Computed values

orthorhombic OSn in Pmn2_1, orthorhombic, 2D sheet, layer count 2 / DFT-HSE06 / calculated direct band gap: 3.076 eV; vs expt.: bulk OSn (P4/nmm): smallest direct gap = 2.27 eV